According to DFT (r2SCAN), ZrNiH (Cmcm, no. 63) has an average Bader volume of Zr of 13.1 Å³, an average Bader volume of Ni of 15.6 Å³ and an average Bader volume of H of 5.6 Å³.

At the r2SCAN+U level, Rb₄YNp₃O₁₂ (I4/mmm, no. 139) shows a heat of formation of -2.93 eV per atom.

At the DFT (r2SCAN) level, NiAl₂ (I4/mmm, no. 139) shows an average volume per atom of 14.9 Å³ per atom.

At the hybrid DFT (HSE06) level, Rb₄Hf₅O₁₂ (P3̄m1, no. 164) shows a theoretical min. direct gap of 5.22 eV, a theoretical band gap with SOC of 5.21 eV and a theoretical minimum vertical band gap in the presence of SOC of 5.21 eV.

At the DFT (r2SCAN) level, Cs₂AgF₃ (C2/c, no. 15) shows an energy above the ground-state hull of 50 meV atom⁻¹, an E_coh of 3.41 eV per atom and a mass density of 4.85 g cm⁻³.

According to DFT (r2SCAN), LaNpO₂Te (Cmcm, no. 63) has an energy above the ground-state hull of 0.0 meV atom⁻¹, an E_coh of 6.37 eV per atom, a mass density of 8.24 g cm⁻³ and a spin-orbit-corrected formation energy per atom of -3.084 eV per atom.

At the DFT (r2SCAN) level, Sc2ZrAg (Imm2) shows a main component Vzz of the EFG tensor at Zr of 11.4 ×10²¹ V/m², an asymmetry parameter of the electric field gradient at Zr of 0.01, an unsigned quadrupole coupling constant (QCC) of Zr of 48.6 MHz, a maximum zirconium nuclear quadrupole resonance (NQR) frequency of 14.6 MHz, a main component Vzz of the EFG tensor at Ag of 4.04 ×10²¹ V/m² and an asymmetry parameter of the electric field gradient at Ag of 0.19.

At the r2SCAN+rVV10 shifted to the HSE06 gap level, C₁₅H₁₈N₄ (P1̄, no. 2) shows a theoretical optical absorption onset relative to Eg of 0.03 eV, a direct absorption edge (α = 10 μm⁻¹) of 2.38 eV, a direct absorption coefficient at 589 nm of 0.00 per μm and an ideal solar conversion efficiency of a 0.5 micron thick PV cell without phonon-assisted absorption of 14.1 %.

At the DFT (r2SCAN) level, Y₂Ag₃Cd₃ (R3m, no. 160) shows an intensity reflection coefficient at 450 nm of 41 %, an intensity reflection coefficient at 550 nm of 43 %, an intensity reflection coefficient at 633 nm of 62 % and an intensity reflection coefficient at 650 nm of 64 %.

According to r2SCAN+rVV10, GaSe₂ (Pm, no. 6) has a ratio of bulk to shear moduli (K/G) of 2.27, a longitudinal wave speed cL of 2.81 km s⁻¹, a speed of sound (transverse waves) of 1.48 km s⁻¹, a mean sound velocity vm of 1.66 km s⁻¹, a Debye temperature θD of 168 K and a minimal lattice thermal conductivity (k_min) of 0.37 W m-1 K-1.

According to DFT (r2SCAN), La3GaSn2 (Pnma) has an electronic density of states N(EF) with SO coupling of 0.49 per eV per atom.

At the DFT (r2SCAN) level, La₂Pd₅Ga₄ (Fmmm, no. 69) shows a density of states at the Fermi level of 0.59 per eV per atom.

At the DFT (r2SCAN) level, Fe2Co3Ni2 (C2/m) shows a mean net atomic charge of Fe from Bader analysis of 0.33 e, a mean net atomic charge of Co from Bader analysis of -0.04 e and a mean net atomic charge of Ni from Bader analysis of -0.27 e.

At the DFT (r2SCAN) level, CrPt₆Ag (P4/mmm, no. 123) shows an average Bader volume of Cr of 9.2 Å³, an average Bader volume of Pt of 16.5 Å³ and an average Bader volume of Ag of 13.5 Å³.

At the DFT (r2SCAN) level, Fr₃IO₅ (Cmcm, no. 63) shows an I 5p orbital occupancy per atom of 1.6, an iodine 5p band centre (filled states only, valence band top at zero) of -5.39 eV, an O 2p orbital occupancy per atom of 5.1 and an oxygen 2p band centre (filled states only, valence band top at zero) of -1.96 eV.

At the DFT (r2SCAN) level, Y2ZnAl (Fm-3m) shows a density of states at the Fermi level of 0.56 per eV per atom.

At the DFT (r2SCAN) level, Na₃Tm₃ZrS₈ (R3̄m, no. 166) (remark: 4f levels left out) shows an energy above the ground-state hull of 0.0 meV atom⁻¹ and a mass density of 4.44 g cm⁻³.

According to DFT (r2SCAN), Ba4Au3Ge5 (P-6m2) has a mean net atomic charge of Ba from Bader analysis of 1.30 e, a mean net atomic charge of Au from Bader analysis of -0.93 e and a mean net atomic charge of Ge from Bader analysis of -0.48 e.

At the r2SCAN+U shifted to the HSE06 gap level, MnVP₂O₇ (C2, no. 5) shows a n∞ of 1.72, an ε∞ of 2.97, an index of refraction at 589 nm of 1.74, a long-wavelength Δn of 0.031, an optical anisotropy Δn (589 nm) of 0.035 and an Abbe number Vd of 51.

According to r2SCAN+rVV10, RbKPoSe₄ (Cm, no. 8) has an average volume per atom of 31.4 Å³ per atom.

At the DFT (r2SCAN) level, Li₄AgU₃S₈ (R3̄m, no. 166) shows an average volume per atom of 20.6 Å³ per atom.

According to DFT (r2SCAN), Sr₆RhAu₂ (P2₁/c, no. 14) has a heat of formation of -0.46 eV per atom.

According to r2SCAN+U, NiSn₃(PO₄)₄ (Pm, no. 6) has a Ni 3d orbital occupancy per atom of 8.1, a nickel 3d band centre (filled states only, valence band top at zero) of -4.68 eV, a Sn 5s orbital occupancy per atom of 1.1, a tin 5s band centre (filled states only, valence band top at zero) of -6.36 eV, a Sn 5p orbital occupancy per atom of 0.9 and a tin 5p band centre (filled states only, valence band top at zero) of -7.06 eV.

At the r2SCAN+U shifted to the HSE06 gap level, MgFeAlO4 (P4122) shows a direct absorption edge (α = 1 μm⁻¹) of 4.45 eV, a theoretical optical absorption onset relative to Eg of 0.15 eV, a direct absorption edge (α = 10 μm⁻¹) of 4.70 eV, a direct absorption coefficient at 589 nm of 0.00 per μm and an ideal solar conversion efficiency of a 0.5 micron thick PV cell without phonon-assisted absorption of 0.0 %.